Simulation summary

compound	space group	functional	result
SrLu2O4 (strontium lutetium oxide)	Fd-3m	r2SCAN	total magnetic moment per atom 0.00 μB per atom
KNi2AlO6	P-31m	r2SCAN+rVV10	density 3.63 g/cm^3; energy relative to competing phases -11 meV/atom; atomisation energy per atom 4.93 eV atom⁻¹
Cu2SrGeSe4	Ama2	r2SCAN	enthalpy of formation -0.70 eV atom⁻¹
MoNbO5	P-1	r2SCAN	density 4.73 g/cm^3; energy relative to competing phases 41 meV/atom; atomisation energy per atom 6.21 eV atom⁻¹
ZrULi2Se4	R-3m	r2SCAN	theoretical bandgap 0.00 eV
LiCuVF7	C2	r2SCAN+U	largest atomic magnetic moment 0.77 μB; magnetisation μ0M 0.00 T; lowest energy among non-FM spin configurations, referenced to FM -25 meV per magnetic atom
IrMnGe	P-62m	r2SCAN	theoretical bandgap 0.00 eV
thortveitite-type manganese pyrophosphate	C2/m	r2SCAN	total magnetic moment per atom 0.00 μB per atom